Computed values

hydroxylated anatase TiO2(001) surface (4.7 terminal OH/nm²), surface Ti atom (bonded to 5 O, and to O of the adsorbate; 1.6 Å below the adsorbate-free surface's top heavy atom) beside the adsorbed product of the step O-Ti(NMe2)3* + O3 → O-Ti(NMe2)2(NMeCH2-OOOH)* (earlier: Ti(NMe2)4 binds at O-H and loses NMe2 as HNMe2), adsorption density 0.78 nm⁻²
functional: r²SCAN ΔSCF on r²SCAN+rVV10 geometries
remark: its lab check passed, but had no case like this; the real surface's full reconstruction is left out; the product may have lower forms; less sure, as electrons probably drifted into a level that the hole pulls down; less sure for a transition metal in a compound
core-level Ti 2p3/2 binding-energy shift (relative to the substrate's own line): -0.15 eV
final-state (screening) part of the Ti 2p3/2 shift (relative to the substrate's own line): 0.00 eV

clean (100)-oriented TiN surface, surface Ti atom (bonded to 5 N, and to N of the adsorbate; 0.2 Å above the adsorbate-free surface's top heavy atom) beside the adsorbed product of the step Zr(NEtMe)4 → Zr(NEtMe)3* + NEtMe*, adsorption density 0.86 nm⁻²
functional: RPBE ΔSCF on r²SCAN+rVV10 geometries
remark: its lab check passed, but had no case like this; the product may have lower forms
core-level Ti 2p3/2 binding-energy shift (relative to the substrate's own line): 0.43 eV

bare (001) surface of C54-TiSi2, surface Ti atom (bonded to 8 Si, and to Si and Br of the adsorbate; level with the adsorbate-free surface's top heavy atom; one of 2 alike) beside reacted SiBr4 (split into Br2Si (on Si and Ti) and 2 × Br (on Ti)), adsorption density 0.64 nm⁻²
functional: r²SCAN ΔSCF on r²SCAN+rVV10 geometries
remark: its lab check passed, but had no case like this; the thin slab distorts; the surface is metastable, as it has a lower form; other products may be lower
core-level Ti 2p3/2 binding-energy shift (relative to the substrate's own line): 0.42 eV
initial-state part of the Ti 2p3/2 shift (relative to the substrate's own line): 0.83 eV
final-state (screening) part of the Ti 2p3/2 shift (relative to the substrate's own line): -0.41 eV